Calculated properties

Calculations on the (110) facet of TaNbMoCr (space group F4̄3m) (film thickness 4.4 Å) with HSE yield a calculated electronic band gap of 0.00 eV.